Crystal  Symmetry  Theory  net magnetic moment μ [μ_B/atom]
Mo2AlC MAX phase  P63/mmc  r²SCAN  0.0
TiTaIr3Pt3  R-3m  GGA-PBEsol  0.0